First-principles data

rhombohedral double perovskite Ba2BiSbO6; rev-vdW-DF2 (remark: doubtful: it includes the strain energy of another functional's geometry); mixing enthalpy with respect to R-3 BaBiO3 and R-3 BaSbO3: -121.9 meV atom⁻¹